Task: estimate the optB88-vdW result for ordered WSe1.5Te0.5 (Cm, #8).
Answer: configurational energy relative to the ordered Imm2 structure containing 36% unlike pairs -1.597 meV per atom